First-principles data

With GGA-PBEsol, we obtain for Hf2ZrTaW4Si4 in No. 38 a Debye temperature (elastic) of 394.2 K.
With r²SCAN, we obtain for Al3Sb2Se in No. 71 (at the lattice parameters of Sc3Sb2Se) a Debye temperature (elastic) of 322.2 K.
With MACE-MPA-0 (machine-learned potential), we obtain for GaB4AsSb4 in No. 8 a Debye temperature (elastic) of 325.6 K.
Calculations on ordered Sc0.625Ga0.375N in No. 35 with PET-OMat-S (machine-learned potential) yield a Debye temperature (elastic) of 682.2 K.
Calculations on RhPt5 in No. 65 (at the lattice parameters of RhRu5) with r²SCAN yield a Debye temperature (elastic) of 331.4 K.
With GGA-PBEsol, we obtain for SrYAuS3 in No. 12 a Debye temperature (elastic) of 279.2 K.
Calculations on ordered Ga0.8Al0.2P0.4As0.6 in No. 44 with PET-MAD-S 1.6 (machine-learned potential) yield a Debye temperature (elastic) of 366.8 K.
Calculations on CrCo5 in P4/mmm with MACE-MPA-0 (machine-learned potential) yield a Debye temperature (elastic) of 509.9 K.
Calculations on La2BiTe in No. 67 with GGA-PBEsol yield a Debye temperature (elastic) of 198.9 K.
With GGA-PBEsol, we obtain for Au7Cu in No. 69 a Debye temperature (elastic) of 152.2 K.
Calculations on orthorhombic CaF2 with GGA-PBEsol yield a Debye temperature (elastic) of 439.5 K. Experiment gives CaF2 (phase not stated) a Debye temperature of 474 K (17 to 328 K, calorimetric, mean value fitted over the temperature range, heat capacity Debye fit).
With GGA-PBEsol, we obtain for CaPbHgO2Cl2 in No. 8 a Debye temperature (elastic) of 201.8 K.